{"compound": "monoclinic LiCuZrS3", "space_group": "No. 11", "method": "r2SCAN meta-GGA", "distance to the next valence band [eV]": 0.26}
{"compound": "orthorhombic Y2ZrRh2", "space_group": "No. 71", "method": "r2SCAN meta-GGA", "mean Bader basin volume (Y) [Å³]": 16.9, "mean Bader basin volume (Zr) [Å³]": 20.3, "mean Bader basin volume (Rh) [Å³]": 28.4}
{"compound": "triclinic Ti2Ta3W", "space_group": "No. 2", "method": "r2SCAN meta-GGA", "plasma frequency [eV]": 3.78, "rms Fermi velocity [×10⁵ m/s]": 2.88, "resistivity times mean free path [×10⁻¹⁶ Ω m²]": 11.0, "lowest plasma frequency [eV]": 3.59, "highest plasma frequency [eV]": 4.05, "resistivity times mean free path along best axis [×10⁻¹⁶ Ω m²]": 9.60}
{"compound": "hexagonal CaIrO3", "space_group": "No. 182", "method": "r2SCAN meta-GGA", "mean Bader basin volume (Ca) [Å³]": 12.0, "mean Bader basin volume (Ir) [Å³]": 12.5, "mean Bader basin volume (O) [Å³]": 14.3}
{"compound": "tetragonal Nb5GaAs2", "space_group": "No. 140", "method": "r2SCAN meta-GGA", "calculated band gap [eV]": 0.00}
{"compound": "cubic TiNbVAl", "space_group": "No. 216", "method": "r2SCAN meta-GGA", "mean Bader charge (Ti) [e]": 0.93, "mean Bader charge (Nb) [e]": -0.51, "mean Bader charge (V) [e]": 0.15, "mean Bader charge (Al) [e]": -0.56}
{"compound": "monoclinic BaPb2O2S", "space_group": "No. 11", "method": "HSE06 hybrid DFT", "calculated band gap [eV]": 3.03}
{"compound": "V2CSe2", "space_group": "P-3m1", "method": "r2SCAN+rVV10", "shear modulus [GPa]": 47.7, "Young's modulus [GPa]": 116, "Poisson ratio": 0.22, "density [g/cm³]": 6.06, "hydrostatic bulk modulus [GPa]": 53.5, "universal anisotropy index": 4.5}